| crystal | symmetry | system | theory | remark | result |
|---|---|---|---|---|---|
| TaWTcC2N | Amm2 | interstitial H | DFT (r2SCAN) | - | binding energy of one added H atom -1.27 eV; volume that one added H atom takes up 2.6 Å³; change of the cell's net moment with one H atom added 0.00 μB |
| Pt3Sn5Ge | I-4m2 | interstitial H | DFT (r2SCAN) | - | binding energy of one added H atom -0.60 eV; volume that one added H atom takes up 6.8 Å³; change of the cell's net moment with one H atom added 0.00 μB |
| Al<sub>2</sub>SbAs | I-42d, no. 122 | H<sub>i</sub> | r2SCAN+rVV10 | - | binding energy of one added H atom -1.51 eV; volume that one added H atom takes up 1.2 Å³; change of the cell's net moment with one H atom added 0.00 μB |
| Y<sub>2</sub>Mg<sub>7</sub> | R3m, no. 160 | H<sub>i</sub> | DFT (r2SCAN) | in a cell of 18 atoms | binding energy of one added H atom 1.14 eV; volume that one added H atom takes up 1.0 Å³ |
| Ni<sub>6</sub>GeSi<sub>2</sub> | P-62m, no. 189 | H<sub>i</sub> | DFT (r2SCAN) | - | binding energy of one added H atom -0.57 eV; volume that one added H atom takes up 4.6 Å³; change of the cell's net moment with one H atom added 0.00 μB |
| ScCo<sub>2</sub>P<sub>2</sub> | I4/mmm, no. 139 | H<sub>i</sub> | DFT (r2SCAN) | - | binding energy of one added H atom -1.06 eV; volume that one added H atom takes up 2.8 Å³; change of the cell's net moment with one H atom added 0.06 μB |
| HfTiN<sub>2</sub> | R-3m, no. 166 | H<sub>i</sub> | DFT (r2SCAN) | - | binding energy of one added H atom -1.82 eV; volume that one added H atom takes up 2.8 Å³; change of the cell's net moment with one H atom added 0.00 μB |
| BeGa<sub>2</sub>SnP<sub>4</sub> | I-4, no. 82 | H<sub>i</sub> | DFT (r2SCAN) | - | binding energy of one added H atom -1.74 eV; volume that one added H atom takes up 5.7 Å³; change of the cell's net moment with one H atom added 1 μB |